DFT results

Calculations on the (001) surface of Cs2CoO3 in Cmce (top layer CsO, then CsO and Co) with r2SCAN+U yield a surface energy per unit area of 0.23 J/m².

With HSE06, we obtain for tellurium substituting for antimony in Sb2S3 (antimony(III) sulfide) in C2/m (Wyckoff 4i, at 0.13 0 0.49 in direct coordinates) an ε(-1/+1) − E_v of 1.09 eV and an E_c − ε(-1/+1) of 0.52 eV.

Calculations on a neutral aluminum vacancy defect in YV2Al20 in Fd-3m (16c position, (x, y, z) = (0, 0, 0), aluminum-rich environment) with r2SCAN yield an unrelaxed defect formation energy of 0.53 eV and a ΔM_net of 0.0 Bohr magnetons.

Calculations on hydrogen at an interstitial site in CsTbZnSe3 in Cmcm (Δμ at the growth limit of lowest defect ΔH_f) with r2SCAN+rVV10 with HSE06 band edges yield a formation energy for E_F in the middle of the band gap of 2.02 eV.

Calculations on europium substituting for strontium in Sr2Sc2(B2O5)(BO3)2 in P-1 (Δμ at the growth limit of lowest defect ΔH_f) with r2SCAN with HSE06 band edges yield a charge-state +1 formation energy (E_F at the VB maximum) of -2.88 eV and a charge-state 0 formation energy (E_F at the VB maximum) of 0.01 eV.

Calculations on interstitial Ga in Ga7AlO12 in P-1 with HSE06 yield an ε(+1/+3) − E_v of 3.71 eV and an E_c − ε(+1/+3) of 0.67 eV.

With DD-RSH-CAM, we obtain for phosphorus at an interstitial site in 2H-tungsten(IV) selenide an ε(-1/0) − E_v of 0.45 eV and an E_c − ε(-1/0) of 1.07 eV.

With r2SCAN, we obtain for a defect pair of beryllium substituting for gallium and beryllium substituting for gallium in CuAu-type In0.5Ga0.5As (alloy in an ordered configuration) (remark: Be_Ga–Be_Ga(-2) can rearrange into a lower defect) a minimum computed energy of the pair at 5.87 Å relative to the pair at its shortest separation (total charge -2) of -0.10 eV and a minimum computed energy of the pair at 5.92 Å relative to the pair at its shortest separation (total charge -2) of -0.11 eV.

Calculations on the (100) surface of Ho2Pd2In in P4/mbm (ending in half a plane of In over Pd) with r2SCAN yield an isotropic surface stress f (tensile positive) of 0.7 N/m.

Calculations on an oxygen vacancy defect in BaSr3Ti4O12 in P4/mmm (2h site at (0.5, 0.5, 0.25)) with HSE06 (remark: further charges may be stable; By its imaginary polar vibration the perfect crystal would distort at 0 K, and these numbers are for the undistorted form) yield an ε(+1/+2) − E_v of 3.29 eV, an E_c − ε(+1/+2) of 0.00 eV, an ε(0/+1) − E_v of 3.29 eV and an E_c − ε(0/+1) of 0.00 eV.

Calculations on the (10-10) surface of Ca5As3 in P6_3/mcm (top layer CaAs, then Ca and, on the other side, top layer Ca, then Ca and As) with r2SCAN+rVV10 yield a mean surface excess energy per unit area of 0.94 J/m² and an isotropic part of the mean tensile surface stress of 0.8 N/m.

With r2SCAN, we obtain for F on N's site next to S on N's site in wurtzite GaN in P63mc a minimum computed energy of the pair at 4.5 Å relative to the pair at its shortest separation (total charge +3) of -0.24 eV.

Calculations on a native aluminum interstitial in GaAlO3 in R32 (Δμ at the growth limit of lowest defect ΔH_f) with r2SCAN with HSE06 band edges yield a formation energy for E_F in the middle of the band gap of 2.49 eV.

With r2SCAN with HSE06 band edges, we obtain for a nitrogen-on-sulfur antisite defect in La3ONS2 in C2/m (Wyckoff 4i, at 0.21 0 0.16 in direct coordinates) (remark: further charges may be stable) an ε(-1/0) − E_v of 0.94 eV and an E_c − ε(-1/0) of 1.99 eV.

With r2SCAN, we obtain for the (101) surface of Y5Mg4Pd in P4/mmm (top layer YMg, then YMg and YPd) an isotropic surface stress f (tensile positive) of 1.2 N/m.

With HSE06, we obtain for the (100) surface of Mg6SnO8 in Fm-3m (top layer O, then Mg4O2, from the bulk band edges) an electron affinity of 0.95 eV.